Simulation summary

crystal; space group; system; functional; remark; result
Mo₇W₅; P2/m, no. 10; neutral interstitial C atom, 24-site supercell; vdW-DF-cx; -; N(E) within ~0.4 eV of EF 0.627 states/eV per atom
Sr5Si2As; Fmmm; Ge substituting for As, 1 in 4; hybrid DFT (HSE06); -; N(E) within ~0.4 eV of EF 0.249 states/eV per atom
ordered LaTe₀.₅Se₀.₂₅S₀.₂₅; P2/m, no. 10; I-for-Se substitution, 1 out of 4; optB88-vdW; doubtful: the average over energy may be far from the value at the Fermi level itself, and can even change the other way; N(E) within ~0.4 eV of EF 0.491 states/eV per atom
Hf2TaS2Se4; P3m1; -; rev-vdW-DF2; -; N(E) within ~0.4 eV of EF 0.280 states/eV per atom
Sc8CdGa23; P4/mmm; -; rMS-RPBEl; -; N(E) within ~0.4 eV of EF 0.345 states/eV per atom
Nb3Te4; P63/m; -; HSE12; -; N(E) within ~0.4 eV of EF 0.252 states/eV per atom
V₇SiAl₄C₄; Aem2, no. 39; dopants far apart; DFT (r2SCAN); -; "N(E) within ~0.4 eV of EF 0.524 states/eV per atom; defect pairing energy (negative when pairing is favourable) -0.050 eV"
RuRh4; C2/m; -; DFT (r2SCAN); -; N(E) within ~0.4 eV of EF 1.179 states/eV per atom
Ca2MgPd3Sb4; P-4m2; -; DFT-PBEsol; -; N(E) within ~0.4 eV of EF 0.357 states/eV per atom
Zn₂RhBa; R3m, no. 160; Fe-for-Rh substitution, 1 out of 8; DFT (r2SCAN); -; "N(E) within ~0.4 eV of EF 0.503 states/eV per atom; near-EF spin polarization -3.73 %; total magnetic moment per cell 2.814 μ_B; max. atomic spin moment ms 2.858 μ_B"
Co₂YP₂; P3̄m1, no. 164; neutral P vacancy, 30-site supercell; rMS-RPBEl; -; N(E) within ~0.4 eV of EF 0.707 states/eV per atom
Ir3PtCu4; C2/m; -; TPSS; -; N(E) within ~0.4 eV of EF 1.099 states/eV per atom
monoclinic NbTe2; C2/m; Na substituting for Nb (site 2 of 2), 1 in 9; hybrid DFT (HSE06); -; N(E) within ~0.4 eV of EF 0.335 states/eV per atom
Ag₃Au₁₂Cr; P4/mmm, no. 123; -; DFT-PBEsol; -; "N(E) within ~0.4 eV of EF 0.366 states/eV per atom; near-EF spin polarization 10.65 %; max. atomic spin moment ms 3.683 μ_B"
1T-TaS₂; -; In-for-Ta substitution, 1 out of 9; hybrid DFT (HSE06); -; N(E) within ~0.4 eV of EF 0.364 states/eV per atom
Ni₂FeNb; I4/mmm, no. 139; Ta-for-Nb substitution, 1 out of 9; DFT-PBEsol; -; "N(E) within ~0.4 eV of EF 0.804 states/eV per atom; near-EF spin polarization -47.28 %; total magnetic moment per cell 15.59 μ_B; max. atomic spin moment ms 1.701 μ_B"
MgCaSr₁₄; P4/mmm, no. 123; neutral Mg on the Sr site (site 3 of 5), 32-site supercell; hybrid DFT (HSE06); -; N(E) within ~0.4 eV of EF 1.036 states/eV per atom
Ni₅Pt₇; P2/m, no. 10; neutral Pt vacancy (next to 2 Ni and 10 Pt), 24-site supercell; HSE03; -; "N(E) within ~0.4 eV of EF 0.466 states/eV per atom; near-EF spin polarization -24.36 %; total magnetic moment per cell 14.66 μ_B; max. atomic spin moment ms 1.377 μ_B"
BaSrCoWO6; F-43m; -; DFT-PBEsol; not the ground state; "N(E) within ~0.4 eV of EF 0.336 states/eV per atom; near-EF spin polarization -87.92 %; max. atomic spin moment ms 2.578 μ_B"
Ge₃Si₆C; Imm2, no. 44; neutral Si vacancy (site 4 of 6), 50-site supercell; DFT (r2SCAN); doubtful: the average over energy may be far from the value at the Fermi level itself, and can even change the other way; N(E) within ~0.4 eV of EF 0.060 states/eV per atom
Al₃Y₅C₄; P4/mbm, no. 127; Si-for-C substitution (next to 1 Al), 1 out of 16; HISS; -; N(E) within ~0.4 eV of EF 0.207 states/eV per atom
W4AlSe8; F-43m; -; hybrid DFT (HSE06); -; N(E) within ~0.4 eV of EF 0.547 states/eV per atom
Pd₃Ir; I4/mmm, no. 139; neutral Pd on the Ir site, 32-site supercell; DFT (r2SCAN); -; N(E) within ~0.4 eV of EF 1.386 states/eV per atom
AlRuZr; P31m, no. 157; neutral Zr vacancy, 27-site supercell; DFT (r2SCAN); -; N(E) within ~0.4 eV of EF 0.609 states/eV per atom
GaNi₂V; I4/mmm, no. 139; -; hybrid DFT (HSE06); doubtful: it relaxed to a cell whose proportions differ from the given one's by over 8%; N(E) within ~0.4 eV of EF 0.492 states/eV per atom
AgZnCu₇Ca₃; R3̄m, no. 166; -; DFT (r2SCAN); -; N(E) within ~0.4 eV of EF 0.432 states/eV per atom
Al₆Au₂Ba₂Si₃; I4mm, no. 107; Hg-for-Al substitution (next to 1 Al and 4 Au), 1 out of 12; r²SCAN+SOC; -; N(E) within ~0.4 eV of EF 0.315 states/eV per atom
Ru₂Ti₃; P4/mmm, no. 123; neutral Ru on the Ti site (site 2 of 4), 40-site supercell; hybrid DFT (HSE06); -; N(E) within ~0.4 eV of EF 0.371 states/eV per atom
CeCr2CSi2; P4/mmm; neutral Si-on-C antisite, 24-atom cell; hybrid DFT (HSE06); -; N(E) within ~0.4 eV of EF 0.496 states/eV per atom
Al₃Ir₂Ca₂; C2/m, no. 12; -; r²SCAN+SOC; -; N(E) within ~0.4 eV of EF 0.452 states/eV per atom
ThCr2Si2-type LaCo2Si2; I4/mmm; neutral Si-on-Co antisite, 25-atom cell; AM05; -; N(E) within ~0.4 eV of EF 0.721 states/eV per atom
AlMoTiN; P3̄m1, no. 164; neutral Al on the Ti site, 32-site supercell; HISS; -; N(E) within ~0.4 eV of EF 0.432 states/eV per atom